At the VASP (PBEsol, Makov-Payne) level, the complex of 3-fold coordinated O with neighboring Sn and Nb in HfO2 for Δμ(O) = −1 eV shows a depth of the first electron of 1.10 eV, an optical depth of the first electron of 1.76 eV, a correlation energy U of 0.292 eV and a binding energy of -0.00111 eV.